Calculations on iridium replacing gallium in zinc-blende gallium(III) arsenide (F-43m, No. 216) (charge +1, spin 1/2, about C3v symmetry, nucleus: As with 4 Ga at 2.45 to 2.46 Å, 6.22 Å from the atom with the most spin, mean of 3 alike) with HSE06 hybrid DFT (remark: sensitive to the k-mesh; the isotropic part lacks core polarization; in a test radical the isotropic part was over 25% off the all-electron value) yield a principal ⁷⁵As hyperfine value (smallest in size) of 32.0 MHz, a principal ⁷⁵As hyperfine value (middle in size) of 32.8 MHz and a principal ⁷⁵As hyperfine value (largest in size) of 49.8 MHz.